Computed values

| Crystal | System | Method | Result |
|---|---|---|---|
| post-reaction complex of the ligand exchange TiHCl₃ + SiH₄ → TiH₂Cl₂ + SiH₃Cl in the gas phase | spin multiplicity 1 | ωB97X-D3(BJ) | Si–Cl separation for the bond created by the reaction 2.11 Å; Si-Cl MBO (bond formed on reaction) 0.91 |
| the transition state of the gas-phase oxidative addition Ru(Me-amd)2(CO) + SiH2Cl2 → Ru(Me-amd)2(SiH2Cl)Cl(CO) | singlet path; Me-amd: N,N'-dimethylacetamidinate | ωB97X-D3(BJ) | length of the breaking Si–Cl bond 2.18 Å; Si–Cl Mayer BO (bond being broken) 0.81; length of the developing ruthenium–silicon bond 2.60 Å; Mayer bond order of the forming Ru-Si bond 0.49; length of the developing ruthenium–chlorine bond 2.45 Å; Mayer bond order of the forming Ru-Cl bond 0.51 |
| an intermediate of the gas-phase ligand exchange IrCl(CO)3 + SiH2Cl2 → IrH(CO)3 + SiHCl3 | singlet, whose only reacting bonds are the old Ir-Cl and the new Ir-H | ωB97X-D3(BJ) | Si–Cl separation for the bond created by the reaction 3.06 Å; Si-Cl MBO (bond formed on reaction) 0.12 |
| gas-phase reaction SiH₂Cl₂ + CH₃C(O)OH → SiH₂ClOC(CH₃)(O) + HCl | - | ωB97X-D3(BJ) | Si–Cl bond distance (reacting bond, first reactant) 2.04 Å; first-reactant Mayer bond order for the Si–Cl bond that undergoes reaction 1.18; first reactant's Hirshfeld charge on silicon 0.35 e; r(H-O) for the reacting bond of reactant 2 0.97 Å; Mayer's bond order for the reacting hydrogen-oxygen bond in the second-listed reactant 0.95 |